DFT results

## sphalerite ZnSe, N_Se–H_i complex, net charge 0 e
DFT (r2SCAN) results
remark: such values missed their lab check, which had only other elements
initial-state chemical shift of the Zn 2p binding energy with respect to the defect-free host, averaged over 3 atoms located 2.2 Å from the center of the defect: -0.41 eV
initial-state Zn 2p core-level binding energy shift relative to the pristine crystal for an atom 3.0 Å from the defect center: 0.68 eV
average initial-state Se 3d core-level shift (CLS, binding-energy scale) from pristine bulk for 4 atoms in the shell 3.9 Å from the defect center, lower in value of the shell's 2 environments: -0.07 eV
selenium 3d initial-state chemical shift in binding energy, referenced to the perfect lattice and averaged over the 3 atoms in the higher-valued of 2 distinct sets lying 3.9 Å from the centre of the defect: 0.23 eV
initial-state chemical shift of the Se 3d binding energy with respect to the defect-free host, averaged over 3 atoms located 4.1 Å from the center of the defect: -0.12 eV